Calculated properties

Q: What does optB88-vdW//r2SCAN+rVV10 give for a full inhibitor layer of FC6H4NH2 (bound by FC6H4NH2 + OH* → C6H5NF* + H2O) on OH-terminated amorphous HfO₂ (6.7 OH nm⁻²) (A = 1.19 nm², θ = 3.3 molecules nm⁻²) (remark: r2SCAN+rVV10 missed its lab check on layers' densities and losses; one patch of a glass that a learned potential made)?
A: The mean reaction energy per molecule is 0.05 eV.